First-principles data

the gas-phase reaction B(OiPr)3 → BH(OiPr)2 + Me2CO was studied in PBE0-D3(BJ), where its magnitude of the transition state's imaginary frequency equals 455 cm-1, its C-H distance in the transition state (breaking bond) equals 1.870 Å, its B-O distance in the transition state (breaking bond) equals 1.720 Å and its B-H distance in the transition state (forming bond) equals 1.263 Å.
Within PBE0-D3(BJ), the gas-phase reaction HfCl3(NiPr2) → HfHCl3 + iPrN=CMe2 is found to have a magnitude of the transition state's imaginary frequency of 109 cm-1, a C-H distance in the transition state (breaking bond) of 2.081 Å, a Hf-N distance in the transition state (breaking bond) of 2.283 Å and a Hf-H distance in the transition state (forming bond) of 1.876 Å.
the gas-phase reaction BMe2(NHiPr) → BMe2(NH2) + propene was studied in PBE0-D3(BJ), where its magnitude of the transition state's imaginary frequency equals 2206 cm-1, its C-H distance in the transition state (breaking bond) equals 1.438 Å, its N-C distance in the transition state (breaking bond) equals 1.965 Å and its N-H distance in the transition state (forming bond) equals 1.312 Å.
Within PBE0-D3(BJ), the gas-phase reaction Ir(EtCp)(CO)2 + NH3 → Ir(NH2)(CO)2 + EtCpH is found to have a magnitude of the transition state's imaginary frequency of 566 cm-1, a N-H distance in the transition state (breaking bond) of 1.531 Å, a Ir-C distance in the transition state (breaking bond) of 3.180 Å, a C-H distance in the transition state (forming bond) of 1.223 Å and a Ir-N distance in the transition state (forming bond) of 2.062 Å.
Within PBE0-D3(BJ), the gas-phase reaction V(NtBu)(OiPr)3 → V(NtBu)H(OiPr)2 + Me2CO is found to have a magnitude of the transition state's imaginary frequency of 202 cm-1, a C-H distance in the transition state (breaking bond) of 1.868 Å, a V-O distance in the transition state (breaking bond) of 2.194 Å and a V-H distance in the transition state (forming bond) of 1.669 Å.
Within PBE0-D3(BJ), the gas-phase reaction SiH2(NEt2)2 → SiH3(NEt2) + EtN=CHMe is found to have a magnitude of the transition state's imaginary frequency of 689 cm-1, a C-H distance in the transition state (breaking bond) of 1.934 Å, a Si-N distance in the transition state (breaking bond) of 1.917 Å and a Si-H distance in the transition state (forming bond) of 1.697 Å.
the gas-phase reaction SiH2(NHtBu)2 + NH3 → SiH2(NH2)(NHtBu) + tBuNH2 was studied in PBE0-D3(BJ), where its magnitude of the transition state's imaginary frequency equals 1290 cm-1, its N-H distance in the transition state (breaking bond) equals 1.345 Å, its Si-N distance in the transition state (breaking bond) equals 1.893 Å, its N-H distance in the transition state (forming bond) equals 1.243 Å and its Si-N distance in the transition state (forming bond) equals 2.026 Å.
the gas-phase reaction BH3 → BH + H2 was studied in ωB97M-V, where its magnitude of the transition state's imaginary frequency equals 246 cm-1, its shortest B-H distance in the transition state (breaking bond) equals 1.808 Å, its longest B-H distance in the transition state (breaking bond) equals 2.023 Å and its H-H distance in the transition state (forming bond) equals 0.77 Å.
the gas-phase reaction CH3C(CH2)NC(CH3)NCCH2 → CH3C(CH2)NCCH2 + CH2CNH was studied in PBE0-D3(BJ), where its magnitude of the transition state's imaginary frequency equals 291 cm-1, its C-H distance in the transition state (breaking bond) equals 1.176 Å, its C-N distance in the transition state (breaking bond) equals 2.765 Å and its N-H distance in the transition state (forming bond) equals 1.628 Å.
Within PBE0-D3(BJ), the gas-phase reaction GaH2(nPr) → GaH3 + propene is found to have a magnitude of the transition state's imaginary frequency of 775 cm-1, a C-H distance in the transition state (breaking bond) of 1.697 Å, a Ga-C distance in the transition state (breaking bond) of 2.137 Å and a Ga-H distance in the transition state (forming bond) of 1.657 Å.
Within PBE0-D3(BJ), the gas-phase reaction Al(MeCp)Cl2 → AlHCl2 + cyclo[C(CH2)CHCHCHCH] (remark: a bond opens before this saddle, over an unknown barrier) is found to have a magnitude of the transition state's imaginary frequency of 416 cm-1, a C-H distance in the transition state (breaking bond) of 1.929 Å, a Al-C distance in the transition state (breaking bond) of 2.287 Å and a Al-H distance in the transition state (forming bond) of 1.642 Å.
Within PBE0-D3(BJ), the gas-phase reaction YI3 + H2O → YI2(OH) + HI is found to have a magnitude of the transition state's imaginary frequency of 148 cm-1, a O-H distance in the transition state (breaking bond) of 2.172 Å, a Y-I distance in the transition state (breaking bond) of 3.179 Å, a I-H distance in the transition state (forming bond) of 1.637 Å and a Y-O distance in the transition state (forming bond) of 1.998 Å.
the gas-phase reaction SnMe3(NiPr2) → SnMe3(NHiPr) + propene was studied in PBE0-D3(BJ), where its magnitude of the transition state's imaginary frequency equals 1199 cm-1, its C-H distance in the transition state (breaking bond) equals 1.655 Å, its N-C distance in the transition state (breaking bond) equals 1.552 Å and its N-H distance in the transition state (forming bond) equals 1.164 Å.
the gas-phase reaction BHF2 → BF + HF was studied in PBE0-D3(BJ), where its magnitude of the transition state's imaginary frequency equals 1306 cm-1, its B-F distance in the transition state (breaking bond) equals 1.854 Å, its B-H distance in the transition state (breaking bond) equals 1.356 Å and its F-H distance in the transition state (forming bond) equals 1.162 Å.
the gas-phase reaction RhO2 → Rh + O2 was studied in PBE0-D3(BJ), where its magnitude of the transition state's imaginary frequency equals 642 cm-1, its shortest Rh-O distance in the transition state (breaking bond) equals 1.749 Å, its longest Rh-O distance in the transition state (breaking bond) equals 1.955 Å and its O-O distance in the transition state (forming bond) equals 1.841 Å.
the gas-phase reaction GaMe2(OiPr) → GaMe2(OH) + propene was studied in PBE0-D3(BJ), where its magnitude of the transition state's imaginary frequency equals 1790 cm-1, its C-H distance in the transition state (breaking bond) equals 1.443 Å, its O-C distance in the transition state (breaking bond) equals 1.823 Å and its O-H distance in the transition state (forming bond) equals 1.206 Å.